Simulation summary

We ran r²SCAN on Al2PtNiCo3Ti3 (Cm) (ε_[010] = -1.2%, uniaxial) and found that its unit-cell edge length a is 12.81 Å, its lattice parameter b is 4.144 Å, its cell parameter along the c axis is 5.212 Å, its density ρ is 7.869 g/cm3, its average nearest-neighbor distance is 2.519 Å and its min. Pt–1NN distance is 2.592 Å. When Hg2Pb3S2Te3 (Cm) (+1.6% [010] uniaxial strain, lateral dimensions fixed) is calculated with GGA-PBEsol, the calculated band gap is 0.00 eV. When ZrSi6CGe6 (R3m) is calculated with GGA-PBEsol, the electronic density of states near the Fermi level (within about 0.4 eV) is 0.313 states/eV per atom. We ran HSE on AgCuIn2S4 (I-42m) and found that its calculated minimum direct energy gap is 1.219 eV and its median of the energy distribution of optical transitions is 6.536 eV. We ran PET-OMat-S (machine-learned potential) on W2Pt4Ni3 (C2/m) (+2.4% uniaxial strain along [100]) and found that its E_strain is 5.044 meV/atom and its uniaxial tensile stress (negative in compression) is 4.650 GPa. We ran PET-OMat-S (machine-learned potential) on NaGe6 (Cmcm) and found that its mean atomic volume is 23.5 Å3/atom. When AlInScAg (Pmmm) (ε_[010] = +0.75%, uniaxial) is calculated with r²SCAN, the longest Ag–X distance (X = first-shell neighbor) is 3.026 Å and the average lateral strain is -0.214 %. When CsGeSbBr6 (P312) is calculated with r²SCAN, the effective mass of electrons is 0.71 m₀.